tetragonal ordered CoRh2Ga0.5Al0.5 [P4/mmm] by DFT-r2SCAN => site moments (Rh) 0.51 μB, site moments (Ga) -0.04 μB
K2Cu(SeO4)2·6H2O [P21/c] by DFT-r2SCAN => site moments (Cu) 0.75 μB
monoclinic GeV2I6 [C2/m] by r2SCAN+U+rVV10 => site moments (V) 2.71 μB
rhombohedral CeEuN2 [R-3m] by DFT-r2SCAN => site moments (Ce) 0.22 μB, site moments (Eu) 6.53 μB, site moments (N) -0.11 μB
rhombohedral RaAgF6 [R-3m] by DFT-r2SCAN => site moments (Ag) 0.46 μB, site moments (F) 0.08 μB
cubic Ni4PdIn [F-43m] by DFT-r2SCAN => site moments (Ni) 0.46 μB
monoclinic Sc2V4Ga3C3 [C2/c] by DFT-r2SCAN => site moments (Sc) 0.05 μB
orthorhombic Ca2NiIrSn2 [Ibam] by DFT-r2SCAN => site moments (Ni) 0.29 μB, site moments (Ir) 0.10 μB
double perovskite Ba2CdReO6 by DFT-r2SCAN => site moments (Re) 0.44 μB
tetragonal YbFe4Al8 [I4/mmm] by DFT-r2SCAN => site moments (Yb) 0.10 μB, site moments (Fe) 2.04 μB
monoclinic Fe3Ni2Pt4 [C2/m] by DFT-r2SCAN => site moments (Ni) 0.85 μB
rhombohedral HfZrAuC [R3m] by DFT-r2SCAN => site moments (Hf) 0.04 μB, site moments (Zr) 0.16 μB, site moments (Au) 0.06 μB
monoclinic La4MgGa [Pm] by DFT-r2SCAN => site moments (Mg) 0.06 μB
rhombohedral Rb2Cd3ScF12 [R-3m] by DFT-r2SCAN => site moments (Cd) 0.08 μB
BaVF6 [C2/m] by r2SCAN+U => site moments (V) 0.78 μB
cubic MgNi4Au [F-43m] by DFT-r2SCAN => site moments (Ni) 0.49 μB
trigonal Cs2BaTa6O3Br15 [P-31c] by r2SCAN+rVV10 => site moments (Ta) 0.04 μB
orthorhombic NaCe(CO3)2 [Pmc21] by r2SCAN+U => site moments (Ce) 0.96 μB
hexagonal Y6AlTe2 [P-62m] by r2SCAN+rVV10 => site moments (Al) -0.04 μB
BaEu2PtO5 [P-4b2] by DFT-r2SCAN => site moments (Eu) 6.08 μB, site moments (Pt) -0.14 μB
MnNi6Cu5 [P2/m] by DFT-r2SCAN => site moments (Mn) 3.56 μB
AgCuSnF6 [P-31c] by DFT-r2SCAN => site moments (Cu) 0.06 μB
cubic CuCdCr4S8 [F-43m] by DFT-r2SCAN => site moments (Cu) -0.21 μB, site moments (Cr) 2.75 μB
SrScRuO6 [P312] by DFT-r2SCAN => site moments (Ru) 0.60 μB